DFT results

formula	symmetry	system	method	remark	result
reaction Ru(dmpd)2* → Ru(dmpd)* + dmpd* on Ru(10-11)	-	dmpd: 2,4-dimethylpentadienyl	optB88-vdW//rev-vdW-DF2	this method puts whole depositions too far uphill	reaction energy E$_{rxn}$, non-interacting separate adsorbates -4.20 eV
reaction 2 NiCp(NO)(g) + 2 SiHCl3(g) + H2(g) → Ni2Si(s) + SiCl4(g) + 2 CpH(g) + 2 NO(g) + 2 HCl(g)	-	-	ωB97M(2) with measured sublimation enthalpies and rev-vdW-DF2's formation energy of the solid	the same calculation in ωB97M-V missed its lab check	298 K reaction enthalpy 2.36 eV
wurtzite GaN	-	Ga$_{\mathrm{i}}$, net spin moment: 0 μB for charge +3, 1 μB for charge +2	HSE	such barriers missed their lab check, and real ones can be far lower	hole capture barrier E$_b$ (classical, CCD, initial charge state q = +2) 0.65 eV
SiCl adlayer on the Si-terminated C54 TiSi$_2$(111) surface	-	simulation cell of 1.36 nm² in the surface plane	rev-vdW-DF2	not checked against measurements; the surface itself rearranges	ΔE$_f$ per adsorbate at θ = 2.9 nm⁻² (ref. SiH$_4$(g), HCl(g), H$_2$(g)) -1.27 eV; ΔE$_f$ per adsorbate at θ = 4.4 nm⁻² (ref. SiH$_4$(g), HCl(g), H$_2$(g)) -1.26 eV; ΔE$_f$ per adsorbate at θ = 8.8 nm⁻² (ref. SiH$_4$(g), HCl(g), H$_2$(g)) -1.17 eV; ΔE$_f$ per adsorbate at θ = 10.3 nm⁻² (ref. SiH$_4$(g), HCl(g), H$_2$(g)) -1.03 eV
amorphous InGaZnO4 of low density (5.24 g/cm³)	-	Ga atom (with a share of the trapped electrons; neighbours O at 1.90, 1.91 and 2.06 Å; nearest metal Zn at 2.50 Å; 1.68 Å from the defect) at an O vacancy (charge 0; the missing O was bonded to 2 Ga and 1 Zn; nearest metals Zn at 1.4 Å, Ga at 1.7 Å, Ga at 2.8 Å, Ga at 3.6 Å and In at 3.7 Å)	r²SCAN	such values missed their lab check; a learned potential made the glass	⁷¹Ga quadrupole coupling C_Q (eQV_zz/h) -30.8 MHz; quadrupolar asymmetry parameter η$_Q$ 0.60
ordered Hf$_{0.5}$Zr$_{0.5}$O$_2$	Pc, monoclinic	Al$_{\mathrm{Hf}}$, polar orthorhombic phase, Hf and Zr in alternate (001) planes, charge 0, spin 1/2, about C1 symmetry, nucleus: O with 1 Al at 1.97 Å, 1 Zr at 2.40 Å and 1 Hf at 2.44 Å, with the most spin	r²SCAN on HSE06 geometries	a lower, rearranged state exists	eQV_zz/h at the ¹⁷O nucleus -11.8 MHz; local spin population from Voronoi analysis 0.746 electrons
tin silicate model compound Si(OH)$_3$-OSn(OH)$_3$ undergoing Si–O cleavage by H$_3$PO$_4$ in aqueous medium	-	3 added explicit waters, c(etchant) = 1 mol/L, along the associative path	ωB97M-V/SMD//B3LYP-D4	this method missed its lab check; the metal has fewer neighbors than in many solids, so may react far more easily than its film; the metal may hold too few waters; forms with a further bridge, which can be much lower, were left out	gas-phase electronic contribution to the activation free energy at 25 °C -17.8 kJ/mol; solvation part of ΔG$_{act}$ (continuum model, T = 25 °C) 57.2 kJ/mol; ZPE correction to the activation free energy at 25 °C 7.1 kJ/mol; thermal contribution to the activation enthalpy (excluding zero-point energy) at 25 °C -3.6 kJ/mol; activation entropy term −TΔS‡ at 25 °C 8.8 kJ/mol
gaseous TiF2(NH3)	-	name: amminedifluorotitanium	ωB97M-V//ωB97X-D3(BJ)	-	GS spin multiplicity 3